{"formula": "cyclo[CH2CH2CH2CHCH] adsorbed on Si-terminated C49-TiSi2(021) (axes a < c < b)", "xc": "detailed balance with unit sticking on r2SCAN+rVV10//rev-vdW-DF2", "remark": "the same calculation in rev-vdW-DF2 missed its lab check on binding energies", "log10 of the thermal desorption rate constant k_des in s⁻¹ at 200 °C": 3.1, "log10 of the thermal desorption rate constant k_des in s⁻¹ at 300 °C": 5.7, "log10 of the thermal desorption rate constant k_des in s⁻¹ at 400 °C": 7.4}
{"formula": "surface-bound Al(CH₃)Br₂ on aluminum-terminated Al₃Ta(110)", "xc": "detailed balance with unit sticking on optB88-vdW//rev-vdW-DF2", "remark": "the same calculation in rev-vdW-DF2 missed its lab check on binding energies", "log10 of the thermal desorption rate constant k_des in s⁻¹ at 200 °C": -4.1, "log10 of the thermal desorption rate constant k_des in s⁻¹ at 300 °C": -0.4, "log10 of the thermal desorption rate constant k_des in s⁻¹ at 400 °C": 2.1}
{"formula": "Al(EtCp)(CH3)2 adsorbed on Al/Ni-terminated NiAl(110)", "xc": "detailed balance with unit sticking on r2SCAN+rVV10//rev-vdW-DF2", "remark": "the same calculation in rev-vdW-DF2 missed its lab check on binding energies", "log10 of the thermal desorption rate constant k_des in s⁻¹ at 200 °C": 2.8, "log10 of the thermal desorption rate constant k_des in s⁻¹ at 300 °C": 5.7, "log10 of the thermal desorption rate constant k_des in s⁻¹ at 400 °C": 7.8}
{"formula": "CHCCHCCCHCHO/Ru(101̄1)", "xc": "detailed balance with unit sticking on rev-vdW-DF2", "remark": "this method missed its lab check on binding energies", "log10 of the thermal desorption rate constant k_des in s⁻¹ at 200 °C": -59.9, "log10 of the thermal desorption rate constant k_des in s⁻¹ at 300 °C": -45.7, "log10 of the thermal desorption rate constant k_des in s⁻¹ at 400 °C": -35.7}
{"formula": "(CH₃)₃CNH₂/Mo(110)", "xc": "detailed balance with unit sticking on r2SCAN+rVV10//rev-vdW-DF2", "remark": "the same calculation in rev-vdW-DF2 missed its lab check on binding energies", "log10 of the thermal desorption rate constant k_des in s⁻¹ at 200 °C": 1.7, "log10 of the thermal desorption rate constant k_des in s⁻¹ at 300 °C": 4.3, "log10 of the thermal desorption rate constant k_des in s⁻¹ at 400 °C": 6.1}
{"formula": "CH2NH adsorbed on Co/Si-terminated CoSi2(110)", "xc": "detailed balance with unit sticking on rev-vdW-DF2", "remark": "this method missed its lab check on binding energies", "log10 of the thermal desorption rate constant k_des in s⁻¹ at 200 °C": -2.6, "log10 of the thermal desorption rate constant k_des in s⁻¹ at 300 °C": 0.9, "log10 of the thermal desorption rate constant k_des in s⁻¹ at 400 °C": 3.3}
{"formula": "Hdmap adsorbed on Cu(111)", "case": "Hdmap: 1-dimethylamino-2-propanol", "xc": "detailed balance with unit sticking on rev-vdW-DF2", "remark": "this method missed its lab check on binding energies", "log10 of the thermal desorption rate constant k_des in s⁻¹ at 200 °C": 9.6, "log10 of the thermal desorption rate constant k_des in s⁻¹ at 300 °C": 10.9, "log10 of the thermal desorption rate constant k_des in s⁻¹ at 400 °C": 11.8}
{"formula": "Si₃H₈ adsorbate on Ni-terminated δ-Ni₂Si(100) (lattice axes b < a < c)", "xc": "detailed balance with unit sticking on optB88-vdW//rev-vdW-DF2", "remark": "the same calculation in rev-vdW-DF2 missed its lab check on binding energies; an adsorbate has partly split", "log10 of the thermal desorption rate constant k_des in s⁻¹ at 200 °C": -15.2, "log10 of the thermal desorption rate constant k_des in s⁻¹ at 300 °C": -9.2, "log10 of the thermal desorption rate constant k_des in s⁻¹ at 400 °C": -5.1}
{"formula": "SiH₃Cl/HfSi(210) adsorption system (Si-terminated surface, crystal axes chosen so that b < c < a)", "xc": "detailed balance with unit sticking on RPBE//rev-vdW-DF2", "remark": "the same calculation in rev-vdW-DF2 missed its lab check on binding energies", "log10 of the thermal desorption rate constant k_des in s⁻¹ at 200 °C": 10.0, "log10 of the thermal desorption rate constant k_des in s⁻¹ at 300 °C": 11.2, "log10 of the thermal desorption rate constant k_des in s⁻¹ at 400 °C": 12.0}
{"formula": "CpH adsorbed on Al-terminated θ-CuAl2(001)", "xc": "detailed balance with unit sticking on optB88-vdW//rev-vdW-DF2", "remark": "the same calculation in rev-vdW-DF2 missed its lab check on binding energies", "log10 of the thermal desorption rate constant k_des in s⁻¹ at 200 °C": 1.8, "log10 of the thermal desorption rate constant k_des in s⁻¹ at 300 °C": 4.6, "log10 of the thermal desorption rate constant k_des in s⁻¹ at 400 °C": 6.5}
{"formula": "SiH3Br adsorbed on Si-terminated tetragonal WSi2(112)", "xc": "detailed balance with unit sticking on r2SCAN+rVV10//rev-vdW-DF2", "remark": "the same calculation in rev-vdW-DF2 missed its lab check on binding energies", "log10 of the thermal desorption rate constant k_des in s⁻¹ at 200 °C": 11.4, "log10 of the thermal desorption rate constant k_des in s⁻¹ at 300 °C": 12.0, "log10 of the thermal desorption rate constant k_des in s⁻¹ at 400 °C": 12.3}
{"formula": "adsorbed CH₂CCHCCH on Al/Rh-terminated RhAl(110)", "xc": "detailed balance with unit sticking on r2SCAN+rVV10//rev-vdW-DF2", "remark": "the same calculation in rev-vdW-DF2 missed its lab check on binding energies", "log10 of the thermal desorption rate constant k_des in s⁻¹ at 200 °C": -18.7, "log10 of the thermal desorption rate constant k_des in s⁻¹ at 300 °C": -11.9, "log10 of the thermal desorption rate constant k_des in s⁻¹ at 400 °C": -7.2}